Computed values

Calculations on the (100) surface of CeCoGe3 in I4mm (10.6 Å film) with PET-OMat-S (machine-learned potential) yield a surface formation energy of 1.0 J m⁻².